DFT results

| Crystal | Symmetry | Theory | αa (300 K) [ppm/°C] | Coefficient of linear thermal expansion (CLTE) parallel to b at 300 K [ppm/°C] | Axial thermal expansivity αc at 300 K [ppm/°C] |
|---|---|---|---|---|---|
| hexagonal LaZnSn intermetallic | P6₃/mmc, hexagonal | DFT-r2SCAN | 8.9 | 8.9 | 18.9 |
| hexagonal WRu₃ intermetallic | P-6m2, hexagonal | DFT-r2SCAN | 6.3 | 6.3 | 8.0 |
| orthorhombic LaNiSn₂ intermetallic | Cmcm, orthorhombic | DFT-r2SCAN | 13.4 | 12.1 | 10.3 |
| tetragonal silver cadmium aluminum sulfide AgCd₂AlS₄ | I-42m, tetragonal | DFT-r2SCAN | 8.8 | 8.8 | -1.5 |